First-principles data

C in bcc W (at the Σ13 (510)[001] STGB), interstitial occupancy, solute areal density of 1.3×10¹⁴ cm⁻² | LAK + Landauer transport (remark: the same calculation in r2SCAN missed its lab check on pure metals' clean boundaries; may not be converged) | excess specific resistance relative to the clean boundary: 0.012 fΩ m² | resistance-area product: 0.869 fΩ m² | electron reflection coefficient R (mean): 40.3 % | areal Landauer conductance: 0.4640 ×10¹⁵ S/m²
fcc Ir Σ27 (1 -4 1)/(-11 -4 5) asymmetric grain boundary (θ = 35.4°) with interstitial C, site 134 of 148, sorted from most to least stable with an ML potential, 1.06 solute atoms nm⁻² | PBEsol + Landauer transport (remark: the same calculation in r2SCAN missed its lab check on pure metals' clean boundaries) | excess specific resistance relative to the clean boundary: 0.009 fΩ m² | resistance-area product: 0.620 fΩ m² | mean probability of electron backscattering into the (1 -4 1) grain for incidence from that grain: 56.3 % | mean probability of electron backscattering into the (-11 -4 5) grain for incidence from that grain: 55.6 % | areal Landauer conductance: 0.9032 ×10¹⁵ S/m²
Ni-doped Σ7 (321)[-111] symmetric tilt grain boundary of fcc Rh, Rh-site substitution, solute areal density 3.7 nm⁻² | r²SCAN + Landauer transport (remark: this method missed its lab check on pure metals' clean boundaries; what a magnetic solute adds depends strongly on the functional; the functionals differ on the solute's moment; may not be converged) | excess specific resistance relative to the clean boundary: -0.043 fΩ m² | resistance-area product: 0.461 fΩ m² | electron reflection coefficient R (mean): 51.6 % | areal Landauer conductance: 1.119 ×10¹⁵ S/m²
Co_Ni at the Σ5(210)[001] STGB in NiAl (CsCl structure), GB solute coverage = 5.45 atoms nm⁻² | PBEsol + Landauer transport (remark: the same calculation in r2SCAN missed its lab check on pure metals' clean boundaries; the solute hardly binds there; the solute's site lies off the boundary plane; what a magnetic solute adds depends strongly on the functional; the functionals differ on the solute's moment; may not be converged; its magnetic state is unsure) | excess specific resistance relative to the clean boundary: 0.236 fΩ m² | resistance-area product: 1.02 fΩ m² | electron reflection coefficient R (mean): 51.0 % | areal Landauer conductance: 0.5006 ×10¹⁵ S/m²
Zn-decorated Σ13 [-111](431) symmetrical tilt boundary in fcc copper, Cu-site substitution, solute areal density 1.02 nm⁻² | LAK + Landauer transport (remark: the same calculation in r2SCAN missed its lab check on pure metals' clean boundaries; may not be converged) | excess specific resistance relative to the clean boundary: -0.008 fΩ m² | resistance-area product: 0.138 fΩ m² | electron reflection coefficient R (mean): 13.7 % | areal Landauer conductance: 0.9954 ×10¹⁵ S/m²
W substituting for Al at the (211) twin boundary of θ-CuAl2, GB solute coverage = 1.36 atoms nm⁻² | r²SCAN + Landauer transport (remark: this method missed its lab check on pure metals' clean boundaries; may include another fault beside the boundary; may not be converged) | excess specific resistance relative to the clean boundary: 0.109 fΩ m² | resistance-area product: 1.02 fΩ m² | electron reflection coefficient R (mean): 49.3 % | areal Landauer conductance: 0.4824 ×10¹⁵ S/m²